{"compound": "supported Pt_6 cluster on θ-TaN(0001) terminated by a complete NH layer at the next N positions", "system": "most stable cluster geometry obtained, surface reaction not included", "method": "DFT-PBEsol", "remark": "the same calculation in r2SCAN+rVV10 missed its lab check; a larger cell may hold a lower, longer shape; rests on an intact structure that is metastable against reacting with the surface; an idealized termination", "E_b/n relative to isolated adatoms (positive = attractive) [eV]": 1.89, "dissociation energy for loss of one atom as an isolated adatom [eV]": 2.20, "energy per atom above the bulk-metal reference [eV]": 2.25, "energy cost of dividing into two surface-bound clusters with 4 and 2 atoms [eV]": 3.02, "energy cost of dividing into two surface-bound clusters with 3 and 3 atoms [eV]": 2.96}
{"compound": "6-atom Mn cluster on the bare GaN(10-10) surface", "system": "most stable cluster geometry obtained, surface reaction not included", "method": "r²SCAN+rVV10", "remark": "this method missed its lab check; the intact adatom is only metastable; a larger cell may hold a lower, longer shape; the flat form isn't level", "E_b/n relative to isolated adatoms (positive = attractive) [eV]": 0.37, "dissociation energy for loss of one atom as an isolated adatom [eV]": 0.18}
{"compound": "3-atom Au cluster on the bare NiAl(110) surface", "system": "most stable cluster geometry obtained, surface reaction not included", "method": "RPBE", "remark": "the same calculation in r2SCAN+rVV10 missed its lab check", "E_b/n relative to isolated adatoms (positive = attractive) [eV]": 0.02, "dissociation energy for loss of one atom as an isolated adatom [eV]": 0.05, "energy per atom above the bulk-metal reference [eV]": -0.17, "mean adsorption energy per atom relative to free atoms (positive = exothermic) [eV]": 2.63}
{"compound": "2-atom Rh cluster on the bare m-WO3(001) surface", "system": "most stable cluster geometry obtained, surface reaction not included", "method": "HSE06+D3(BJ)//r²SCAN+rVV10", "remark": "the same calculation in r2SCAN+rVV10 missed its lab check; the program warned about an electronic state", "E_b/n relative to isolated adatoms (positive = attractive) [eV]": -0.21, "dissociation energy for loss of one atom as an isolated adatom [eV]": -0.43, "mean adsorption energy per atom relative to free atoms (positive = exothermic) [eV]": 2.54}